## amorphous InGaZnO4 (cooled at 3 K/ps), O atom (bonded to 2 Ga and 1 Zn; 3.23 Å from the defect) at an O vacancy (charge +2; the missing O was bonded to 1 In, 1 Ga and 2 Zn; nearest metals Zn at 2.2 Å, In at 2.5 Å, Ga at 2.7 Å, Zn at 3.0 Å and In at 3.5 Å)
LAK on r2SCAN geometries results
remark: such values missed their lab check; a learned potential made the glass; includes a lasting rearrangement of the glass
¹⁷O quadrupole coupling C_Q (eQV_zz/h): -4.42 MHz

## amorphous In-Ga-Zn oxide (In:Ga:Zn = 3:1:2), O atom (bonded to 3 In and 1 Zn; 3.05 Å from the defect) at interstitial H (charge -1; as H on metal; nearest metals Zn at 1.7 Å, Zn at 1.7 Å, In at 3.0 Å, In at 3.2 Å and Ga at 3.3 Å)
r²SCAN results
remark: such values missed their lab check; a learned potential made the glass; the structure isn't a minimum in HSE06; usually not the lowest form at this charge; includes a lasting rearrangement of the glass
¹⁷O quadrupole coupling C_Q (eQV_zz/h): 1.49 MHz
ηQ: 0.80

## amorphous indium gallium zinc oxide with an atomic ratio of In:Ga:Zn = 3:1:1, O atom (bonded to 4 In; 3.86 Å from the defect) at an O vacancy (charge +2; the missing O was bonded to 3 In; nearest metals In at 2.2 Å, In at 2.2 Å, In at 2.7 Å, In at 3.4 Å and In at 3.6 Å)
r²SCAN results
remark: such values missed their lab check; a learned potential made the glass; includes a lasting rearrangement of the glass
¹⁷O quadrupole coupling C_Q (eQV_zz/h): 1.76 MHz
ηQ: 0.12

## amorphous indium gallium zinc oxide with an atomic ratio of In:Ga:Zn = 5:1:3, O atom (bonded to 2 In and 1 Ga at 1.90 to 2.14 Å), quenched structure 3, no defects
LAK on r2SCAN geometries results
remark: such values missed their lab check; a learned potential made the glass
¹⁷O quadrupole coupling C_Q (eQV_zz/h): -3.71 MHz